Ba4Zr3TiO12 in I4mm
functional: DFT-r2SCAN
rms displacement along one axis (O, 0 K): 6.2 pm
rms displacement along one axis (O, 300 K): 9.4 pm
rms displacement along one axis (Ti, 0 K): 4.2 pm
rms displacement along one axis (Ti, 300 K): 7.8 pm
rms displacement along one axis (Zr, 0 K): 3.2 pm
rms displacement along one axis (Zr, 300 K): 5.9 pm

3R-MoSeS
functional: DFT-r2SCAN
rms displacement along one axis (S, 0 K): 4.5 pm
rms displacement along one axis (S, 300 K): 7.7 pm
rms displacement along one axis (Se, 0 K): 3.7 pm
rms displacement along one axis (Se, 300 K): 7.5 pm
rms displacement along one axis (Mo, 0 K): 3.2 pm
rms displacement along one axis (Mo, 300 K): 6.7 pm